Computed values

According to r2SCAN meta-GGA, GdZnCl5 in No. 85 has a heat of formation of -2.05 eV atom⁻¹.

According to r2SCAN meta-GGA, CoVO3 in No. 12 has a heat of formation of -2.00 eV atom⁻¹.

According to r2SCAN meta-GGA, KPt3RhO8 in R-3m has a heat of formation of -0.88 eV atom⁻¹.

According to rev-vdW-DF2, BaIBr in No. 156 has a heat of formation of -1.98 eV atom⁻¹.

According to r2SCAN+U+rVV10, Co2CrCl6 in Pnnm has a heat of formation of -1.12 eV atom⁻¹.

According to r2SCAN meta-GGA, Cr3Si-type Mo3Sn has a heat of formation of 0.06 eV atom⁻¹.

At the r2SCAN meta-GGA level, NaAcRe2O6 in Pmn21 shows a heat of formation of -2.19 eV atom⁻¹.

According to r2SCAN meta-GGA, KCd(CO3)F in No. 188 has a heat of formation of -1.94 eV atom⁻¹.

At the HSE06 hybrid DFT level, Pb2HfTiO6 in No. 160 shows a heat of formation of -2.45 eV atom⁻¹.

At the r2SCAN meta-GGA level, VCuZn2Ga2 in P4/mmm shows a heat of formation of -0.12 eV atom⁻¹.

At the r2SCAN+rVV10 level, SbSiI7 in No. 147 shows a heat of formation of -0.36 eV atom⁻¹.

At the r2SCAN meta-GGA level, NbReF8 in No. 65 shows a heat of formation of -2.71 eV atom⁻¹.